Computed values

According to r2SCAN meta-GGA, P substituting for Se (next to 1 Rh and 2 Sb) in a sheet of RhSbSe4 (1 in 24) has an a of 3.752 Å, a unit-cell parameter b of 6.474 Å, a z_max − z_min of the atomic positions of 3.063 Å, an average distance from the dopant site to its 3 nearest neighbors of 2.472 Å and a ΔA_atom/A_atom of 0.277 %.